DFT results

LC-ωPBE-D3(BJ)/SMD//B3LYP-D4 run on HF2⁻ attack on Si(SiH3)3-H (a cluster representing silicon) with Si–H cleavage in water, 1 M etchant, 6 more waters treated explicitly, associative channel (remark: this method missed its lab check) finished: Gibbs energy barrier at 25 °C (largest rise from the reactants or any minimum reached first) = 100.9 kJ/mol, log10 of the Eyring rate per bond in s⁻¹ (25 °C, 1 mol/L of etchant) = -4.9
ωB97M-V/SMD//B3LYP-D4 run on oxidative reaction of H2O2 with the Si–H bond of SiH(GeH3)(OH)–H (a molecular model of SiGe) in aqueous medium, extra explicit H2O: 3, etchant: 1 mol/L, reaction type: multistep oxidation (remark: this method missed its lab check) finished: Gibbs energy barrier at 25 °C (largest rise from the reactants or any minimum reached first) = 127.3 kJ/mol, log10 of the Eyring rate per bond in s⁻¹ (25 °C, 1 mol/L of etchant) = -9.5, log10 of the second-order Eyring rate constant per bond in L mol⁻¹ s⁻¹ (25 °C, dilute limit) = -9.5